First-principles data

Compound & Case & Theory & Remark & ⁶⁷Zn C_Q [MHz] & Electric field gradient asymmetry parameter \\
\hline
a-InGaZnO (In:Ga:Zn = 2:1:2) & Zn atom (bonded to 3 O and 1 H; to 4 O without the defect; 1.75 Å from the defect) at an O vacancy holding one H (charge +1; as H on metal; the missing O was bonded to 1 In and 3 Zn; nearest metals Zn at 1.9 Å, Zn at 2.3 Å, Zn at 2.5 Å, In at 2.8 Å and Zn at 3.8 Å) & DFT-r2SCAN & such values missed their lab check; a learned potential made the glass; the sign means little, as η is near 1 & 16.2 & 0.99 \\